HSE gives HfZrSn2Se8 (I-4m2, no. 119) (at the lattice parameters of HfZrSn2S8) a computed band gap of 1.57 eV.
Experiment gives PbO (P4/nmm) a band gap of 1.92 eV (α-PbO litharge, tetragonal). evGW0@r²SCAN predicts that α-lead monoxide (P4/nmm, no. 129) has a computed band gap of 2.07 eV.